Computed values

Calculations on tellurium incorporated on the oxygen sublattice (TeO) in β-Ga2O3 (charge +2, on the O site with 3 Ga at 1.84 to 1.94 Å) with DFT (r2SCAN) (remark: such values missed their lab check) yield an initial-state shift in O 1s core-electron binding energy (ΔCEBE) from its perfect-crystal value, for a single atom 2.0 Å from the defect center of 2.14 eV, an initial-state shift in O 1s core-electron binding energy (ΔCEBE) from its perfect-crystal value, for a single atom 2.8 Å from the defect center of 0.64 eV, an initial-state shift in O 1s core-electron binding energy (ΔCEBE) from its perfect-crystal value, for a single atom 2.9 Å from the defect center of 0.70 eV, an initial-state shift in O 1s core-electron binding energy (ΔCEBE) from its perfect-crystal value, for a single atom 3.0 Å from the defect center of 0.60 eV, an initial-state ΔBE(O 1s) w.r.t. perfect crystal (one atom at r = 3.1 Å from defect center, 3rd highest value of 3 site types at this r) of 0.44 eV and an O 1s BE shift vs. defect-free bulk in the initial-state approximation (single atom 3.1 Å from the defect centre, 2nd highest in value of 3 environments at this distance) of 0.57 eV.
Calculations on a hydrogen–hafnium defect pair (H_{i}–Hf_{Al}) in alpha-Al2O3 (charge -2) with DFT (r2SCAN) (remark: such values missed their lab check) yield an initial-state shift in O 1s core-electron binding energy (ΔCEBE) from its perfect-crystal value, for a single atom 1.2 Å from the defect center of -1.99 eV, an initial-state shift in O 1s core-electron binding energy (ΔCEBE) from its perfect-crystal value, for a single atom 2.3 Å from the defect center of -1.05 eV, an initial-state O 1s BE shift vs. the perfect crystal (avg. of 2 atoms, 2.6 Å from defect center) of -1.31 eV, an initial-state shift in O 1s core-electron binding energy (ΔCEBE) from its perfect-crystal value, for a single atom 2.8 Å from the defect center of -1.73 eV, an initial-state O 1s core-level binding-energy shift relative to the perfect crystal (single atom 3.0 Å from the defect center, lower value of the 2 inequivalent sites at that distance) of -1.50 eV and an initial-state ΔEB(O 1s) w.r.t. perfect crystal (one atom at r = 3.0 Å from defect center, higher-valued of 2 site types at this r) of -0.98 eV.
With DFT (r2SCAN), we obtain for a vacancy–silicon defect pair (VY–SiY) in C-type Y2O3 (charge -2, on the Y site with 6 O at 2.25 to 2.33 Å) (remark: such values missed their lab check) an initial-state shift in O 1s core-electron binding energy (ΔCEBE) from its perfect-crystal value, for a single atom 3.4 Å from the defect center of -0.95 eV, an initial-state shift in O 1s core-electron binding energy (ΔCEBE) from its perfect-crystal value, for a single atom 3.6 Å from the defect center of 0.33 eV, an initial-state shift in O 1s core-electron binding energy (ΔCEBE) from its perfect-crystal value, for a single atom 3.8 Å from the defect center of -0.96 eV, an initial-state shift in O 1s core-electron binding energy (ΔCEBE) from its perfect-crystal value, for a single atom 4.3 Å from the defect center of -1.27 eV and an initial-state shift in O 1s core-electron binding energy (ΔCEBE) from its perfect-crystal value, for a single atom 4.6 Å from the defect center of -1.12 eV.
With DFT (r2SCAN), we obtain for Ti on Hf's site next to Y on Hf's site in monoclinic HfO2 (space group P21/c) (charge -1) (remark: such values missed their lab check) an initial-state shift in O 1s core-electron binding energy (ΔCEBE) from its perfect-crystal value, for a single atom 0.7 Å from the defect center of 0.10 eV, an initial-state shift in O 1s core-electron binding energy (ΔCEBE) from its perfect-crystal value, for a single atom 2.3 Å from the defect center of 0.02 eV, an initial-state shift in O 1s core-electron binding energy (ΔCEBE) from its perfect-crystal value, for a single atom 2.4 Å from the defect center of 0.09 eV, an initial-state shift in O 1s core-electron binding energy (ΔCEBE) from its perfect-crystal value, for a single atom 2.5 Å from the defect center of -0.38 eV, an initial-state ΔBE(O 1s) w.r.t. perfect crystal (one atom at r = 3.0 Å from defect center, 3rd highest value of 3 site types at this r) of -0.58 eV and an O 1s BE shift vs. defect-free bulk in the initial-state approximation (single atom 3.0 Å from the defect centre, 2nd highest in value of 3 environments at this distance) of -0.44 eV.
With DFT (r2SCAN), we obtain for a strontium–gallium defect pair (SrZr–GaZr) in monoclinic ZrO2 (space group P21/c) (charge -3) (remark: such values missed their lab check) an initial-state shift in O 1s core-electron binding energy (ΔCEBE) from its perfect-crystal value, for a single atom 4.4 Å from the defect center of -0.86 eV.